{"compound": "PbZnO2", "space_group": "P4mm, no. 99", "system": "two-dimensional (2D) nanosheet, 2 ML", "method": "DFT (PBE)", "reciprocal of the direction-averaged inverse hole effective mass [m_0]": 0.540}
{"compound": "Sc2Zn2InGaO8", "space_group": "Cm, no. 8", "method": "DFT (PBEsol)", "remark": "doubtful", "reciprocal of the direction-averaged inverse hole effective mass [m_0]": 2.015}
{"compound": "Ta2NbVO10", "space_group": "Pm, no. 6", "method": "DFT (r2SCAN)", "reciprocal of the direction-averaged inverse hole effective mass [m_0]": 2.437}
{"compound": "LiAuI4", "space_group": "P21/c, no. 14", "system": "two-dimensional (2D) nanosheet, 2 ML", "method": "PBE+D3(BJ)", "reciprocal of the direction-averaged inverse hole effective mass [m_0]": 0.748}
{"compound": "Al4Ga2Se3S3", "system": "two-dimensional (2D) nanosheet", "method": "DFT (LDA)", "remark": "doubtful", "reciprocal of the direction-averaged inverse hole effective mass [m_0]": 2.743}
{"compound": "Sn3GeO4", "space_group": "I4mm", "method": "TPSS", "remark": "doubtful", "reciprocal of the direction-averaged inverse hole effective mass [m_0]": 1.492}
{"compound": "AlIn3GaP3As2", "space_group": "Pm", "method": "DFT (LDA)", "remark": "doubtful: the gap is so narrow that the bands may be inverted", "reciprocal of the direction-averaged inverse hole effective mass [m_0]": 0.122}
{"compound": "GaS (gallium(II) sulfide)", "space_group": "P63mc, no. 186", "system": "two-dimensional (2D) nanosheet, 2 ML", "method": "PBE+D3(BJ)", "remark": "doubtful", "reciprocal of the direction-averaged inverse hole effective mass [m_0]": 4.200}
{"compound": "TaVP2O10", "space_group": "Cm, no. 8", "method": "MS2", "remark": "doubtful", "reciprocal of the direction-averaged inverse hole effective mass [m_0]": 2.171}
{"compound": "Rb2PtCl3Br3", "space_group": "R3m, no. 160", "method": "DFT (PBE)", "remark": "doubtful", "reciprocal of the direction-averaged inverse hole effective mass [m_0]": 1.531}
{"compound": "Sn2NBr", "space_group": "Pmn21, no. 31", "method": "PBE+D3(BJ)", "remark": "doubtful: the gap is so narrow that the bands may be inverted", "reciprocal of the direction-averaged inverse hole effective mass [m_0]": 0.825}
{"compound": "Ga2YAl2N5", "space_group": "Cm", "method": "DFT (r2SCAN)", "reciprocal of the direction-averaged inverse hole effective mass [m_0]": 0.675}